LiSr2AgP2 in P-6m2, on the lattice of LiBa2AgP2 | r2SCAN | bulk elastic modulus 31 GPa
RuCo4Ni3 in C2/m | SevenNet-l3i5 (machine-learned potential) | bulk elastic modulus 226 GPa
Ca4NiAg3 in Pmm2 | PET-OMat-S (machine-learned potential) | bulk elastic modulus 37 GPa
Cd6TeS5 in P31m | Stillinger-Weber (force field) | bulk elastic modulus 58 GPa
CsCl-type MgLa | LDA | bulk elastic modulus 40 GPa
FeCo3Ge in Cmcm | PBEsol | bulk elastic modulus 220 GPa
Pd7Pb in Fm-3m, on the lattice of Ag7Pb | EAM (force field) | bulk elastic modulus 65 GPa
Ni3In2 in P-3m1 | PBEsol | bulk elastic modulus 129 GPa
Nb2Mo5Co in Pmmm | PBEsol | bulk elastic modulus 246 GPa
fcc elemental tin | GFN1-xTB (tight binding) | bulk elastic modulus 185 GPa [measured: Sn (β, I41/amd): bulk modulus 58.2 GPa (293 K)]
ZnCu2Ag in P4/mmm | HSE12s | bulk elastic modulus 100 GPa
Ta2Ag9Ni in I4/mmm, I4/mmm order with 67% unlike pairs | MACE-MPA-0 (machine-learned potential) | bulk elastic modulus 109 GPa
Pb4SSeTe2 in Imma, Imma order with 62% unlike pairs | GFN1-xTB (tight binding) | bulk elastic modulus 97 GPa
Ti4NiAg in P4/mmm | HSEsol | bulk elastic modulus 145 GPa
cadmium dolomite (Mg0.5Cd0.5CO3) | r2SCAN | bulk elastic modulus 114 GPa
C7H7IN2O in P-1 | rVV10 | bulk elastic modulus 13 GPa
Fe2Pd3Ni3 in Pmmm | MACE-MPA-0 (machine-learned potential) | bulk elastic modulus 178 GPa
yttrium sesquiselenide in P-3m1 | PBEsol | bulk elastic modulus 61 GPa
MgLa3O in Pm-3m | PBEsol | bulk elastic modulus 61 GPa
Au2ClF3 in P-1 | rVV10 | bulk elastic modulus 29 GPa
Nb4CdC2As in P-6m2 | PET-OMAD-S (machine-learned potential) | bulk elastic modulus 150 GPa
Mn2Au5Si in Pbam | PET-OMat-S (machine-learned potential) | bulk elastic modulus 111 GPa
ordered W0.5Mo0.5N in P-6m2, on the lattice of NbMoN2 | PBEsol (remark: doubtful: the result may have an error that comes from the set-up or the analysis) | bulk elastic modulus 343 GPa
Ti3MoB4 in R-3m | PET-OMat-S (machine-learned potential) | bulk elastic modulus 191 GPa